[AMSET without the carriers' screening of phonons (r2SCAN's bands fitted to HSE06's, with spin-orbit coupling)] MgBeSi2As4 [I-4]: μh (AMSET, 900 K) = 41 cm² V⁻¹ s⁻¹, maximum p-type power factor at 900 K from AMSET = 39.0 μW/(cm K²), S (AMSET, p = 10¹⁹ cm⁻³, T = 900 K) = 472 μV K⁻¹, ZT_max (p-type, T = 900 K, κph assumed) = 1.62, AMSET-calculated p-type mobility at 900 K along the axis with the second-highest mobility = 40 cm² V⁻¹ s⁻¹, polar optical phonon scattering rate of holes in the pure crystal at 900 K = 54.0 per ps
[r²SCAN] orthorhombic Ca7N2Sn3 [Cmmm]: bulk modulus = 51 GPa